First-principles data

formula & symmetry & theory & direct absorption onset at α = 1 μm⁻¹ [eV] & computed optical absorption onset relative to E_g [eV] & direct absorption onset at α = 10 μm⁻¹ [eV] & direct absorption coefficient at 589 nm [per μm] & ideal PCE at 0.5 μm absorber thickness (direct transitions only) [%] \\
\hline
C13H16FNO & P21 & r2SCAN+rVV10 shifted to the HSE06 gap & 4.78 & 0.00 & 4.87 & 0.00 & 0.0 \\